First-principles data

crystal  symmetry  theory  computed direct bandgap Eg,dir (G0W0 with SOC) [eV]  computed difference between the direct and fundamental band gaps (G0W0+SOC) [eV]
CdTe (cadmium telluride)  -  G0W0 from r2SCAN (with r2SCAN's spin-orbit coupling added)  1.65  0.00
Hf₂TiO₆  Pbcn, orthorhombic  G0W0 from r2SCAN (with r2SCAN's spin-orbit coupling added)  5.43  0.00
RbGeSbO₅  Pna2₁, orthorhombic  G0W0 from r2SCAN (with r2SCAN's spin-orbit coupling added)  5.27  0.00
LiYCd₂Te₄  P3̄m1, trigonal  G0W0 from r2SCAN (with r2SCAN's spin-orbit coupling added)  2.10  0.21
InGaAsP  Pmm2, orthorhombic  G0W0 from r2SCAN (with r2SCAN's spin-orbit coupling added)  1.12  0.00
SrIn2AsP  P-3m1  G0W0 from r2SCAN (with r2SCAN's spin-orbit coupling added)  0.74  0.00
LuB₃O₆  Cc, monoclinic  G0W0 from r2SCAN (with r2SCAN's spin-orbit coupling added)  8.32  0.11
Li₂W₄O₈I₃Br₇  P1̄, triclinic  G0W0 from r2SCAN (with r2SCAN's spin-orbit coupling added)  1.57  0.01
In2SiSe  I-42d  G0W0 from r2SCAN (with r2SCAN's spin-orbit coupling added)  0.98  0.00
CaMgTe2  P-3m1  G0W0 from r2SCAN (with r2SCAN's spin-orbit coupling added)  3.72  1.05
HfGeS₃  R3c, rhombohedral  G0W0 from r2SCAN (with r2SCAN's spin-orbit coupling added)  1.60  0.02
chalcopyrite ZnGeSb₂  I4̄2d, tetragonal  G0W0 from r2SCAN (with r2SCAN's spin-orbit coupling added)  0.28  0.00
ZnAlAsTe  R3m, rhombohedral  G0W0 from r2SCAN (with r2SCAN's spin-orbit coupling added)  2.04  0.00
TlAuS  Cmcm  G0W0 from r2SCAN (with r2SCAN's spin-orbit coupling added)  1.15  0.03
GeSiO4  I-4  G0W0 from r2SCAN (with r2SCAN's spin-orbit coupling added)  8.69  0.05
SnP₂O₇ (tin(IV) pyrophosphate)  P2₁/c, monoclinic  G0W0 from r2SCAN (with r2SCAN's spin-orbit coupling added)  7.88  0.00